First-principles data

Al2SbAs in P-6m2, 1 + 1 superlattice / sX-LDA / cell volume per atom 19.7 A^3/atom
LaYIr2AlGa2 in Cm, 2 + 2 superlattice / MACE-MPA-0 (machine-learned potential) / cell volume per atom 20.0 A^3/atom
SrLiSbTe3 in P21/m / DFT (PBEsol) / cell volume per atom 30.8 A^3/atom
PdAl in Pnma / MACE-MPA-0 (machine-learned potential) / cell volume per atom 14.6 A^3/atom
zirconium diselenide in R3m / rVV10 / cell volume per atom 25.9 A^3/atom
CuAl4 in C2/m / r2SCAN meta-GGA / cell volume per atom 14.9 A^3/atom
BaSrO4 in P-1, 2 + 2 superlattice / MACE-MPA-0 (machine-learned potential) / cell volume per atom 16.4 A^3/atom
ZrNbCN in Pmma / r2SCAN meta-GGA / cell volume per atom 11.7 A^3/atom
MnCdSe2 in P-3m1, 3 + 3 superlattice / r2SCAN meta-GGA (remark: not the ground state) / cell volume per atom 21.9 A^3/atom
NiAs-type BaO in P63/mmc / r2SCAN meta-GGA / cell volume per atom 20.5 A^3/atom
ZnIn2GeAs2P2 in Fmm2, 1 + 1 superlattice / HSE06 hybrid DFT / cell volume per atom 24.1 A^3/atom
Ta3Ti3WIr5 in Cmm2, 1 + 1 superlattice / r2SCAN meta-GGA / cell volume per atom 15.5 A^3/atom
V6GaNi in P-4m2, 2 + 2 superlattice / PET-OMat-S (machine-learned potential) / cell volume per atom 13.2 A^3/atom
Mg4PdPtCu6 in R-3m, 1 + 1 superlattice / DFT (PBEsol) / cell volume per atom 14.5 A^3/atom
Pb2CdSnSe2S2 in P2/m, 2 + 2 superlattice / SOGGA / cell volume per atom 24.5 A^3/atom
Zr2InGa in Cmmm / r2SCAN meta-GGA / cell volume per atom 20.4 A^3/atom